{"compound": "PuPt2Si2", "space_group": "P4/nmm", "system": "(100) surface, 6.3 Å film", "method": "SOGGA", "remark": "not the ground state", "workfunction [eV]": 4.12}
{"compound": "antifluorite Li2S", "space_group": "Fm-3m", "method": "LDA", "computed width of the largest electronic gap close to EF [eV]": 3.163, "computed gap between the highest occupied and lowest unoccupied levels [eV]": 3.163}
{"compound": "HfV3Bi2", "space_group": "Cmcm", "method": "r2SCAN", "remark": "doubtful", "enthalpy of formation [eV per atom]": -0.05}
{"compound": "monoclinic LiSbS", "space_group": "P2_1/m", "method": "PBEsol", "enthalpy of formation [eV per atom]": -0.74}
{"compound": "(10-10) hexagonal SrZn2 surface", "space_group": "P6_3/mmc", "system": "10.0 Å thick film", "method": "HSE06", "remark": "doubtful: it includes the strain energy of another functional's geometry", "surface energy γ [J/m²]": 0.54}
{"compound": "Na2SrCoO4", "space_group": "I-4", "system": "(100) surface, 5.7 Å film", "method": "r²SCAN+rVV10", "magnetic moment per atom [μB/atom]": 0.38}
{"compound": "tetragonal Co9B2Ge4", "space_group": "I-42m", "system": "neutral interstitial oxygen atom, 30-atom supercell, elemental reference states", "method": "r²SCAN+rVV10", "remark": "doubtful: it includes the strain energy of another functional's geometry", "E_f [eV]": 0.47}
{"compound": "CaRuZn", "space_group": "C2/m", "system": "Mg substituting for Ca, 1 in 12", "method": "r2SCAN", "lattice parameter a [Å]": 9.217, "lattice parameter b [Å]": 5.428, "lattice parameter c [Å]": 5.135, "average distance from the dopant site to its 16 nearest neighbors [Å]": 3.119, "relative variation of the volume per atom [%]": -1.018}